compound & symmetry & functional & result \\
\hline
Ge$_3$SbTe$_2$ & R3m, #160 & r2SCAN+D4 & theoretical density 5.87 g/cc; E$_{compound}$ − E$_{competing}$ phases 65 meV per atom; DOS at E$_F$ 0.08 per eV per atom \\
CaCoH5 & Immm & DFT-PBE & theoretical density 2.95 g/cc; E$_{compound}$ − E$_{competing}$ phases 112 meV per atom; atomisation energy per atom 2.83 eV atom⁻¹; DOS at E$_F$ 0.21 per eV per atom \\
Mn2SeS & P-6m2 & DFT-r2SCAN & theoretical density 4.99 g/cc; E$_{compound}$ − E$_{competing}$ phases 35 meV per atom; atomisation energy per atom 3.98 eV atom⁻¹ \\
Na2IrO4 & P21/c & r2SCAN+rVV10 & theoretical density 6.00 g/cc; atomisation energy per atom 4.29 eV atom⁻¹; DOS at E$_F$ 0.36 per eV per atom \\
Ca$_5$Mn$_2$Sn$_2$Te$_3$ & I4/mmm, #139 & DFT-r2SCAN & theoretical density 4.44 g/cc; E$_{compound}$ − E$_{competing}$ phases 15 meV per atom; atomisation energy per atom 3.74 eV atom⁻¹ \\
CuO$_3$V & C2/c, #15 & DFT-PBE & theoretical density 0.84 g/cc; E$_{compound}$ − E$_{competing}$ phases 78 meV per atom; atomisation energy per atom 5.32 eV atom⁻¹ \\
Fe$_2$Na$_3$O$_6$Pd & C2/m, #12 & r2SCAN+U & theoretical density 4.87 g/cc; E$_{compound}$ − E$_{competing}$ phases 36 meV per atom \\
CrNbO$_6$Sr$_2$ & Fm$\bar{3}$m, #225 & DFT-PBE & theoretical density 5.55 g/cc; atomisation energy per atom 6.05 eV atom⁻¹ \\